1. tetragonal MnRh2Pt (P4/mmm, No. 123): r²SCAN Drude plasma energy ħΩ_p 4.83 eV, rms band velocity at the Fermi level 4.32 ×10⁵ m/s, figure of merit ρ_0λ 9.99 ×10⁻¹⁶ Ω m², ω_p,min 4.76 eV, maximum plasma frequency 4.97 eV, ρ × λ (best axis) 9.84 ×10⁻¹⁶ Ω m²